Task: estimate the r2SCAN molecular dynamics result for one impact of a neutral 25 eV Ar atom on Si(100)-(2×1), with one Br on each dimer atom (incident along the normal, aimed at a point 0.1 Å from the highest Si atom, on a line that passes 0.77 Å from Br 2.1 Å above the top and 0.10 Å from Si at the top, slab at 0 K, depths below the host's highest atom, negative above it) (remark: one trajectory, not a mean).
Answer: ΔPE at 39.3 fs 3.21 eV, ΔPE at 50.3 fs 5.43 eV, ΔPE at 67 fs 4.07 eV, ΔPE at 81.9 fs 4.71 eV, ΔPE at 95.2 fs 7.30 eV and ΔPE at 108.8 fs 9.59 eV